[r²SCAN] hexagonal La2O3 in P-3m1, (01-12) surface: γ_surf = 0.9 J/m^2
[r²SCAN] WNiB2 in P21/m, (001) surface, no spin: γ_surf = 2.5 J/m^2
[r²SCAN] trigonal CaLa4Ti4O15(0001) surface in P-3c1, trigonal: γ_surf = 0.9 J/m^2
[r2SCAN+U] perovskite KNiF3(310) surface in Pm-3m, cubic: γ_surf = 0.8 J/m^2
[r²SCAN] orthorhombic ZrCuGe(013) surface in Pnma, orthorhombic: γ_surf = 1.8 J/m^2
[r²SCAN] hexagonal CaTa4O11(11-22) surface in P6322, hexagonal: γ_surf = 1.3 J/m^2
[r²SCAN] zinc-blende BP in F-43m, (110) surface: γ_surf = 2.1 J/m^2
[GGA-PBEsol] orthorhombic NaPd3Si2(010) surface in Imma, orthorhombic: γ_surf = 1.2 J/m^2
[GGA-PBEsol] cubic Nb12AlSiSb2(100) surface in Fm-3, cubic: γ_surf = 2.2 J/m^2
[r²SCAN] hexagonal BeTe(11-20) surface in P63mc, hexagonal: γ_surf = 0.4 J/m^2
[r²SCAN] Ho2ScTaO7 in Imma, (110) surface: γ_surf = 1.8 J/m^2